Computed values

r2SCAN gives the Σ31 (651)[-111] symmetric tilt grain boundary in bcc Nb (remark: may depend on the cell's size) a shortest Nb–Nb interatomic distance of 2.56 Å.

rev-vdW-DF2 gives Nb7P4 (space group C2/m) a minimum Nb-Nb distance of 2.855 Å and a shortest niobium-phosphorus distance of 2.453 Å.